Calculated properties

1. InGaZnO4 in the amorphous phase, O atom (bonded to 2 In and 1 Ga; 2.79 Å from the defect) at interstitial H (charge -1; as H on metal; nearest metals In at 1.7 Å, Ga at 1.9 Å, Ga at 2.9 Å, In at 3.4 Å and In at 3.5 Å): DFT (r2SCAN) (remark: not checked against measurements; a learned potential made the glass; usually not the lowest form at this charge; without the cell's charged background, about 0.2 eV higher per unit of positive charge; with the core hole its sign may differ) O 1s XPS binding energy shift (initial-state approximation) referenced to the mean of all O sites in the defect-free film 0.00 eV, O 1s binding energy shift in the initial-state approximation, relative to the same atom without the defect -0.17 eV